We ran r2SCAN on a neutral Pt monovacancy in Sc$_{3}$PtC (No. 74) (supercell of 30 atoms) and found that its density of states within about 0.4 eV of the Fermi level is 0.778 states/eV per atom.
When a neutral La monovacancy (site 1 of 2) in La$_{3}$ScSn$_{12}$ (No. 123) (32-atom supercell, referenced to the pure elements) is calculated with PET-OMAD-S (machine-learned potential), the formation energy is 2.6 eV.
We ran HISS on a (100)-oriented surface of Cu$_{2}$MnSiS$_{4}$ (No. 121) (5.3 Å thick) and found that its ionization potential is 6.5 eV.
We ran PBEsol on a Se dopant on a Ta site in Ba$_{2}$BiTaO$_{6}$ (No. 148) (1 in every 4 substituted) (remark: doubtful) and found that its net spin moment of the cell is 0.107 μB and its largest spin moment on one atom is 0.028 μB.
We ran PBEsol on Ru$_{4}$IrPtNi$_{2}$Al$_{8}$ (No. 42) and found that its calculated band gap is 0.0 eV.
We ran PBEsol on a neutral In antisite on the Sn site in Y$_{2}$In$_{5}$Sn (No. 55) (32-atom supercell, referenced to the pure elements) and found that its formation energy is 0.1 eV.
We ran r2SCAN on a neutral Co antisite on the Mg site in MgRhCoSi (No. 216) (supercell of 32 atoms) and found that its mean outward shift of the defect site's first shell of neighbours is -0.055 Å and its largest shift of a host atom is 0.083 Å.
When the (110) surface of MgRuGa (I4mm) (13.5 Å film) is calculated with PBEsol, the surface energy is 1.6 J/m2.
We ran PBEsol on In$_{6}$HgTe$_{4}$ (No. 2) (remark: without LO-TO splitting) and found that its highest zone-center phonon is 130 cm-1.
We ran r2SCAN on a neutral Ti vacancy in HfTi4C5 (I4/m) (40-atom cell) and found that its density of states within about 0.4 eV of the Fermi level is 0.219 states/eV per atom.
When a (010)-oriented surface of PbSnSTe (No. 8) (4.3 Å thick) is calculated with HSE06, the ionization potential is 5.1 eV.
We ran PBEsol on Cs$_{2}$CaCl$_{2}$I$_{2}$ (No. 139) and found that its elastic constant C33 is 26.56 GPa, its elastic constant C44 is 2.77 GPa, its Poisson's ratio (Hill average) is 0.306, its longitudinal speed of sound in a polycrystal is 2.589 km/s, its transverse speed of sound in a polycrystal is 1.368 km/s and its elastic Debye temperature is 133.9 K.
When Cl substituting for O in BaSr3Sb2O (I4mm) (1 in 5) is calculated with r2SCAN+D3(BJ), the substitution energy is 2.8 eV.
We ran rMS-RPBEl on the (001) surface of ZrNiSi (I4/mmm) (12.9 Å film) and found that its surface energy is 1.8 J/m2.
When W$_{3}$ReSSe$_{7}$ (No. 1) is calculated with SCAN+rVV10 (remark: doubtful: the cell's symmetry or starting geometry may have kept it from a lower structure), the density of states within about 0.4 eV of the Fermi level is 0.198 states/eV per atom.
When a sheet of Ti2ZrMoSe8 is calculated with HSE06, the work function is 5.7 eV.
We ran TASK on a (110)-oriented surface of RhPdZnGa (No. 99) (6.4 Å thick) and found that its density of states within about 0.2 eV of the Fermi level is 0.299 states/eV per atom.
When CrAl$_{12}$ (No. 204) is calculated with MACE-MPA-0 (machine-learned potential), the longitudinal speed of sound in a polycrystal is 6.753 km/s, the transverse speed of sound in a polycrystal is 3.706 km/s and the elastic Debye temperature is 487.6 K.
When CaLa2Ag3Au3 (P-62m) is calculated with PBEsol, the bulk modulus is 67 GPa.
When PtHg4Cu3 (Pmmm) is calculated with PBEsol, the density of states within about 0.4 eV of the Fermi level is 0.294 states/eV per atom.
When a Si dopant on an Ir site in L10 VIr (No. 123) (1 in every 16 substituted) is calculated with r2SCAN, the substitution energy is -0.1 eV.
When a (110)-oriented surface of MnFe$_{3}$Ni$_{2}$ (No. 99) (8.0 Å thick) is calculated with PBEsol, the calculated band gap is 0.0 eV.
When a neutral Ga antisite on the In site (site 2 of 5) in In$_{5}$GaP$_{2}$As$_{4}$ (No. 156) (supercell of 36 atoms) is calculated with r2SCAN, the mean outward shift of the defect site's first shell of neighbours is -0.140 Å and the largest shift of a host atom is 0.163 Å.
When a (001)-oriented surface of V$_{2}$Pt (No. 69) (5.9 Å thick) is calculated with r2SCAN, the mean distance to the nearest neighbour is 2.653 Å, the distance between the film's outermost nuclei is 3.876 Å and the shortest distance between two atoms is 2.653 Å.
We ran PBEsol on Ta$_{3}$NbCo$_{8}$ (No. 115) and found that its density of states within about 0.4 eV of the Fermi level is 1.430 states/eV per atom, its spin polarisation near the Fermi level is -7.03 % and its largest spin moment on one atom is 0.233 μB.
When the (10-11) surface of TiMo2 (P-3m1) (8.9 Å film) is calculated with MS-B86bl, the work function is 3.7 eV.
We ran PBEsol on a neutral Pd antisite on the W site in MgWPd$_{6}$ (No. 123) (supercell of 32 atoms) and found that its density of states within about 0.4 eV of the Fermi level is 0.664 states/eV per atom.
We ran HSE06 on Cs$_{2}$GeClBr$_{5}$ (No. 107) and found that its calculated widest gap near the Fermi level is 2.686 eV and its calculated gap between filled and empty levels is 2.086 eV.
When Hf3ZrTi2N4 (Cm) is calculated with r2SCAN, the volume is 13 Å³/atom.
When a (11-20)-oriented surface of Hf$_{2}$N$_{2}$Se (No. 194) (3.6 Å thick) is calculated with MS-PBEl (remark: doubtful: it includes the strain energy of another functional's geometry), the surface energy is 1.1 J/m2.
When NbRhAl2 (Cmmm) is calculated with PBEsol, the density of states within about 0.4 eV of the Fermi level is 0.381 states/eV per atom, the shear modulus (Hill average) is 88.69 GPa, the Young's modulus (Hill average) is 228.0 GPa, the Poisson's ratio (Hill average) is 0.285, the longitudinal speed of sound in a polycrystal is 6.478 km/s and the transverse speed of sound in a polycrystal is 3.550 km/s.
We ran optB88-vdW on a neutral S antisite on the Se site (site 3 of 4) in Sn$_{2}$PtS$_{2}$Se$_{4}$ (No. 156) (63-atom supercell, referenced to the pure elements) (remark: doubtful: it includes the strain energy of another functional's geometry) and found that its formation energy is -0.2 eV.